orthorhombic Ga₂Al₂BN₅ (Imm2, #44) by TPSS -> computed bandgap energy 3.0 eV
monoclinic Be₃ZnSeTe₃ (Pm, #6) by r²SCAN -> V/N 23 Å^3/atom
monoclinic Ag₂Li₂ZrO₄ (C2/m, #12) by r²SCAN -> low-frequency dielectric constant 17
AuLi3 (Pm-3m) by r²SCAN -> E_form -0.4 eV per atom
orthorhombic ordered Sn₀.₃₇₅Si₀.₁₂₅Ge₀.₅ (Amm2, #38) by r²SCAN (remark: without LO-TO splitting) -> highest-frequency Γ mode without LO–TO splitting 343 cm^-1
hexagonal TiMg₂ (P6/mmm, #191) by BEEF-vdW -> DOS within ~0.2 eV of EF 1.357 states/eV per atom, mean carrier speed at the Fermi energy 2.167 10⁵ m/s, Hill shear modulus 30.09 GPa, E_Hill 76.78 GPa, C11 115.3 GPa, C12 35.28 GPa
A-gadolinium(III) oxide, (101̄0) in-plane biaxial strain of -2.4% by HSE06 -> computed bandgap energy 5.3 eV; vs experiment: unstrained Gd2O3 (Ia-3): band gap 5.6 eV
orthorhombic Nb₅Ru (Cmmm, #65) by SG4 -> computed bandgap energy 0.0 eV